Within PBE+U, Eu5Au2In4 (Pbam) is found to have a unit-cell parameter a of 8.656 Å, a lattice parameter b of 19.12 Å and a lattice parameter c of 3.991 Å.
Pb2GeS3 (P-3m1) was studied in SevenNet-l3i5 (machine-learned potential), where its Hill-averaged shear modulus GH equals 29.54 GPa, its Hill Young's modulus EH equals 75.75 GPa, its elastic stiffness constant C11 equals 95.10 GPa, its elastic stiffness constant C12 equals 33.71 GPa, its elastic stiffness constant C13 equals 45.57 GPa and its elastic stiffness constant C33 equals 82.10 GPa.
Li2HgPb (P6_3/mmc) was studied in DFT-PBEsol (remark: doubtful: differences from other cells or methods may come from unequal k-meshes, smearings or other settings; without LO-TO splitting), where its maximum zone-center phonon frequency (no LO-TO splitting) equals 346 cm^-1.
Within DFT (LDA), InBP2 (P3m1) is found to have a cell volume per atom of 17.4 A^3/atom.
Within HSE06@PBE, 2H-SiC (P6_3mc) (-0.75% (10-10) biaxial strain) is found to have a computed smallest direct gap of 5.037 eV. As measured, unstrained SiC (3C, F-43m) has a smallest direct gap of 6.0 eV (298 K).
Within DFT-PBE, PdAg3Au2Sn2 (Pm) (in the PdAg3Cu2Sn2 lattice) is found to have a density of states within about 0.2 eV of the Fermi energy of 0.286 states/eV per atom.
MoReSe4 (P-6m2) was studied in MS2, where its density of states within about 0.2 eV of the Fermi energy equals 0.545 states/eV per atom.
MnPtPdNi (Pmmm) (under +5.4% shear between [001] and [100]) was studied in TPSS, where its magnetization M equals 1.19 μB/atom.
CaHgPbSe3 (P-6) was studied in DFT-PBE, where its cell volume per atom equals 36.6 A^3/atom.
A sheet of GaTe (uniaxially strained in-plane by +3%, normal to a shortest lattice vector) was studied in DFT-r2SCAN, where its CBM effective mass equals 0.27 m₀.
Within revPBE+D3(BJ), ordered Ga0.8Al0.2P (Imm2) (-3.6% (001) biaxial strain) is found to have a computed Eg of 1.33 eV.
WMo2ReS8 (P-6m2) (uniaxially strained by +2% along [11-20]) was studied in PW91, where its computed Eg equals 0.00 eV.